According to r2SCAN+rVV10, 50.4Al2O3–35.7ZrO2–9.3HfO2–4.7La2O3 glass (mol%) (remark: a learned potential made the glass) has a density of 4.496 g/cm³, a Young's modulus of 140 GPa, a mean coordination of the cations of 5.24, a mean bond length of 1.983 Å and a formation energy of -3.40 eV/atom.

At the r2SCAN with HSE06's shift level, 41.4ZrO2–14.9La2O3–29.9SiO2–13.8TiO2 glass (mol%) (remark: a learned potential made the glass) shows a theoretical Tauc gap of 4.82 eV and a refractive index at 633 nm of 1.990.

According to DFT (r2SCAN), 56.2ZrO2–35.7TiO2–8.1La2O3 glass (mol%) (remark: a learned potential made the glass) has a static dielectric constant of 24.8.

According to r2SCAN with HSE06's shift, 28.3B2O3–33.1MgO–29SiO2–9.7P2O5 glass (mol%) (remark: a learned potential made the glass) has a theoretical Tauc gap of 7.11 eV and a refractive index at 633 nm of 1.531.

At the r2SCAN with HSE06's shift level, Y0.61Hf0.39O0.812N0.588 glass (remark: a learned potential made the glass) shows a theoretical Tauc gap of 3.19 eV and a refractive index at 633 nm of 2.324.

According to r2SCAN with HSE06's shift, Ge46S40Te14 glass (remark: a learned potential made the glass; this method failed a lab check: Tauc gap, between like materials) has a theoretical Tauc gap of 0.775 eV.

According to r2SCAN+rVV10, Hf0.81Al0.13Si0.06O1.07N0.576 glass (remark: a learned potential made the glass) has a density of 8.814 g/cm³, a Young's modulus of 156 GPa, a mean coordination of the cations of 5.68, a mean bond length of 2.080 Å and a formation energy of -2.88 eV/atom.

At the r2SCAN with HSE06's shift level, Sb38Ge13Se49 glass (remark: a learned potential made the glass; this method failed a lab check: Tauc gap, between like materials) shows a theoretical Tauc gap of 0.875 eV.

According to r2SCAN+rVV10, 53.8Al2O3–38.5TiO2–7.7HfO2 glass (mol%) (remark: a learned potential made the glass) has a density of 3.730 g/cm³, a Young's modulus of 152 GPa, a mean coordination of the cations of 4.96, a mean bond length of 1.868 Å and a formation energy of -3.26 eV/atom.

According to r2SCAN with HSE06's shift, 75.4Al2O3–24.6ZrO2 glass (mol%) (remark: a learned potential made the glass) has a theoretical Tauc gap of 5.55 eV and a refractive index at 633 nm of 1.785.

At the DFT (r2SCAN) level, 38.4TiO2–17.2Nb2O5–15.2Ga2O3–29.1PbO glass (mol%) (remark: a learned potential made the glass) shows a static dielectric constant of 21.6.

According to r2SCAN with HSE06's shift, 57.3Ta2O5–24.5La2O3–18.2SiO2 glass (mol%) (remark: a learned potential made the glass) has a theoretical Tauc gap of 4.89 eV and a refractive index at 633 nm of 2.019.

According to r2SCAN with HSE06's shift, As19Ge17Si10Te54 glass (remark: a learned potential made the glass; this method failed a lab check: Tauc gap, between like materials) has a theoretical Tauc gap of 0.677 eV.

According to r2SCAN with HSE06's shift, 37.9Al2O3–46.9ZrO2–15.2SiO2 glass (mol%) (remark: a learned potential made the glass) has a theoretical Tauc gap of 5.62 eV and a refractive index at 633 nm of 1.853.

According to r2SCAN with HSE06's shift, amorphous Ge25Sb18S57 (remark: a learned potential made the glass) has a refractive index at 1550 nm of 2.723.

According to r2SCAN+rVV10, 68.2ZrO2–15.6Ta2O5–16.2HfO2 glass (mol%) (remark: a learned potential made the glass) has a density of 6.872 g/cm³, a Young's modulus of 133 GPa, a mean coordination of the cations of 6.40, a mean bond length of 2.096 Å and a formation energy of -3.49 eV/atom.

At the r2SCAN with HSE06's shift level, amorphous Y37La36Hf27 oxide (remark: a learned potential made the glass) shows a theoretical Tauc gap of 5.32 eV and a refractive index at 633 nm of 2.052.

At the r2SCAN with HSE06's shift level, Si58B15C14N13 glass (2.537 g/cc) (remark: a learned potential made the glass; this method failed a lab check: refractive index) shows a refractive index at 633 nm of 3.666.

At the r2SCAN+rVV10 level, amorphous Ge31Se69 (remark: a learned potential made the glass) shows a density of 4.140 g/cm³, a Young's modulus of 15.5 GPa, a mean coordination of 2.62, a mean bond length of 2.378 Å and a formation energy of -0.183 eV/atom.

According to DFT (r2SCAN), 48.8ZnO–22In2O3–29.3SnO2 glass (mol%) (remark: a learned potential made the glass) has a static dielectric constant of 15.8.

At the r2SCAN with HSE06's shift level, Sb26Ge12S37Se25 glass (remark: a learned potential made the glass) shows a refractive index at 1550 nm of 2.657.

At the DFT (r2SCAN) level, Sb27Ge19Se54 glass (remark: a learned potential made the glass) shows a static dielectric constant of 19.9.

At the r2SCAN+rVV10 level, 59.3HfO2–13.4Al2O3–24.4SiO2–2.9Ta2O5 glass (mol%) (remark: a learned potential made the glass) shows a density of 6.611 g/cm³, a Young's modulus of 129 GPa, a mean coordination of the cations of 5.38, a mean bond length of 1.967 Å and a formation energy of -3.39 eV/atom.

According to r2SCAN with HSE06's shift, Ge41As28Te31 glass (remark: a learned potential made the glass) has a refractive index at 1550 nm of 4.686.